According to rev-vdW-DF2, monoclinic MnS6F2 (C2/m) (-1.2% (010) biaxial strain) has a total magnetic moment per atom of 0.56 μB per atom.
At the r2SCAN level, rhombohedral CrFeCo4Al2 (R-3m) shows an elastic constant C13 of 93.68 GPa, an elastic constant C33 of 431.8 GPa, an elastic constant C44 of 100.1 GPa, a largest local magnetic moment (spin contribution) of 2.926 μ_B, a Poisson's ratio (Hill) of 0.263 and a longitudinal acoustic velocity (polycrystalline average) of 7.049 km s⁻¹.
According to r2SCAN, orthorhombic VAg2 (Cmcm) has a total magnetic moment per atom of 0.00 μB per atom.
According to RPA@r2SCAN, Cr2Hf2C3 (C2/m) has a heat of formation of -0.60 eV per atom.
At the r2SCAN+D3(BJ) level, As2OS2 (C2/m) shows a heat of formation of -0.49 eV per atom.
At the r2SCAN+D3(BJ) level, cubic C4H12Br4FeP (F-43m) (-1% (001) biaxial strain) shows a mass per unit volume of 2.362 g/cm³, a ⟨d_NN⟩ of 1.406 Å, a shortest C nearest-neighbour distance of 1.090 Å, a maximum first-shell C–neighbour separation r_max of 1.090 Å and an out-of-plane strain normal to (001) of 0.618 %.
At the r2SCAN level, triclinic Ag2InGaSeTe3 (P1) (P1-ordered, unlike-pair fraction 67%) shows an a-axis lattice constant of 6.320 Å, a b lattice parameter of 6.376 Å, a lattice constant c of 7.543 Å, a mass per unit volume of 5.811 g/cm³ and a ⟨d_NN⟩ of 2.599 Å.
At the r2SCAN level, tetragonal Nb2RuPt3Si4 (P-4m2) (under 15 GPa) shows a V/N of 14.5 A^3/atom.
At the PBEsol+DMFT level, cubic Cs2KVI6 (Fm-3m) shows a calculated energy band gap of 0.64 eV.
According to HSE06, tetragonal Mg2AuGaSe4 (I-42m) has a calculated energy band gap of 1.88 eV.
At the PBEsol level, orthorhombic Mn5Pt (Cmmm) (applied [001]–[100] shear of +1.12%) shows a total magnetic moment per atom of 0.00 μB per atom.
At the PBEsol+DMFT level, orthorhombic FePd2PtNi4 (Pmmm) shows a calculated energy band gap of 0.00 eV.
At the AM05 level, ScAl3N4 (P-43m) (remark: doubtful: it includes the strain energy of another functional's geometry) shows a ΔE relative to the Amm2 configuration of -5.825 meV per atom.
At the r2SCAN+D3(BJ)-ATM level, tetragonal ScTa2Sn4 (I4/mmm) shows a V/N of 21.5 A^3/atom.
At the PBEsol level, orthorhombic Li2HgBr4 (Fmm2) shows a calculated energy band gap of 2.43 eV.
According to EAM (force field), orthorhombic Fe5Co5PtNi (Imm2) (+1% (001) biaxial strain) has a strain-induced change in total energy of 1.044 meV per atom and a direction-averaged in-plane stress σ_ip (positive for tension) of 1.487 GPa.